Computed values

SiH3OH adsorbed on Ru/Si-terminated CsCl-type RuSi(110) by RPBE//rev-vdW-DF2 (remark: the same calculation in rev-vdW-DF2 missed its lab check on binding energies) -> harmonic free energy of adsorption at 10 Pa and 200 °C 0.20 eV, harmonic free energy of adsorption at 10 Pa and 300 °C 0.46 eV, harmonic free energy of adsorption at 10 Pa and 400 °C 0.71 eV
AlCl3 adsorbed on Al/Ni-terminated NiAl(110) by optB88-vdW//rev-vdW-DF2 (remark: the same calculation in rev-vdW-DF2 missed its lab check on binding energies) -> harmonic free energy of adsorption at 10 Pa and 200 °C -0.49 eV, harmonic free energy of adsorption at 10 Pa and 300 °C -0.25 eV, harmonic free energy of adsorption at 10 Pa and 400 °C 0.00 eV
MoH2Cp2 adsorbed on Si-terminated Mo5Si3(110) by rev-vdW-DF2 (remark: this method missed its lab check on binding energies) -> harmonic free energy of adsorption at 10 Pa and 200 °C -0.19 eV, harmonic free energy of adsorption at 10 Pa and 300 °C 0.09 eV, harmonic free energy of adsorption at 10 Pa and 400 °C 0.37 eV
MoO2Br2 adsorbed on Si-terminated hexagonal MoSi2(10-11) by r2SCAN+rVV10//rev-vdW-DF2 (remark: the same calculation in rev-vdW-DF2 missed its lab check on binding energies) -> harmonic free energy of adsorption at 10 Pa and 200 °C -2.43 eV, harmonic free energy of adsorption at 10 Pa and 300 °C -2.13 eV, harmonic free energy of adsorption at 10 Pa and 400 °C -1.84 eV